{"compound": "β-Si3N4(0001) (6.0 NH2/nm², 6.0 NH/nm²)", "system": "C atom (in C5H4F3O2, which has no bond to the surface; bonded to 3 F and C) of reacted trifluoroacetylacetone (enol) (split into C5H4F3O2 (with no bond to the surface) and H (on N)), coverage 0.67 per nm²", "method": "r2SCAN+rVV10", "remark": "other products may be lower", "min. C-F bond distance [Å]": 1.34, "longest C–F bond [Å]": 1.36, "bonded C–C distance [Å]": 1.55, "height along the surface normal, measured from the adsorbate-free slab's topmost heavy atom [Å]": 3.1}